Simulation summary

orthorhombic Si5Ge4Sn [#44], neutral silicon-on-tin antisite, 50-atom cell / HSE06@PBE / calculated max. energy gap near EF: 0.669 eV / calculated gap between the highest occupied and lowest unoccupied levels: 0.669 eV